wurtzite GaN in P63mc, W on Ga's site, charge +1, 2 unpaired electrons, no free-carrier scattering, 1e20 defects/cm³; r2SCAN + T-matrix and Boltzmann transport (remark: this method missed its lab check on dopants that give free carriers; the defect's scattering is probably a little low; leaves out scattering by the defect's spin or reorientation); mean phonon-defect scattering rate from the force-constant change alone (1 THz) 0.071 ns⁻¹; mean phonon-defect scattering rate from the force-constant change alone (1.5 THz) 0.39 ns⁻¹; mean phonon-defect scattering rate from the force-constant change alone (2 THz) 1.4 ns⁻¹; mean phonon-defect scattering rate from the force-constant change alone (3 THz) 16 ns⁻¹; mean phonon-defect scattering rate from the force-constant change alone (4 THz) 48 ns⁻¹; mean phonon-defect scattering rate from the force-constant change alone (6 THz) 23 ns⁻¹
zincite (zinc(II) oxide), O-site B, q = +3, B relaxed into a vacancy–B_i-like complex, phonon–electron scattering omitted, n_def = 1 × 10^20 cm^-3; r2SCAN + T-matrix and Boltzmann transport (remark: this method missed its lab check on dopants that give free carriers; the defect's scattering is probably a little low); mean phonon-defect scattering rate from the force-constant change alone (1.5 THz) 92 ns⁻¹; mean phonon-defect scattering rate from the force-constant change alone (2 THz) 140 ns⁻¹; mean phonon-defect scattering rate from the force-constant change alone (3 THz) 160 ns⁻¹; mean phonon-defect scattering rate from the force-constant change alone (4 THz) 170 ns⁻¹
indium gallium zinc oxide in R3m, interstitial As, ordered model, q = +3, n_def = 1×10²⁰ cm⁻³, without phonon-carrier scattering; PBEsol (partly with r2SCAN force constants) + T-matrix and Boltzmann transport (remark: the same calculation in r2SCAN missed its lab check on dopants that give free carriers; the defect's scattering is probably a little low; the real, disordered material conducts heat much less well; rough, as an atom is too loosely held to be harmonic); mean phonon-defect scattering rate from the force-constant change alone (0.5 THz) 0.65 ns⁻¹; mean phonon-defect scattering rate from the force-constant change alone (1 THz) 130 ns⁻¹; mean phonon-defect scattering rate from the force-constant change alone (1.5 THz) 62 ns⁻¹; mean phonon-defect scattering rate from the force-constant change alone (2 THz) 120 ns⁻¹; mean phonon-defect scattering rate from the force-constant change alone (3 THz) 150 ns⁻¹; mean phonon-defect scattering rate from the force-constant change alone (4 THz) 140 ns⁻¹
α-gallium(III) oxide in R-3c, interstitial Zn, net charge +2 per defect, number density 1 x 10^20/cm^3, scattering by free charge carriers excluded; HSE06 (partly with r2SCAN force constants) + T-matrix and Boltzmann transport (remark: the same calculation in r2SCAN missed its lab check on dopants that give free carriers; the defect's scattering is probably a little low); mean phonon-defect scattering rate from the force-constant change alone (1.5 THz) 5.7 ns⁻¹; mean phonon-defect scattering rate from the force-constant change alone (2 THz) 21 ns⁻¹; mean phonon-defect scattering rate from the force-constant change alone (3 THz) 160 ns⁻¹; mean phonon-defect scattering rate from the force-constant change alone (4 THz) 150 ns⁻¹; mean phonon-defect scattering rate from the force-constant change alone (6 THz) 130 ns⁻¹; mean phonon-defect scattering rate from the force-constant change alone (8 THz) 210 ns⁻¹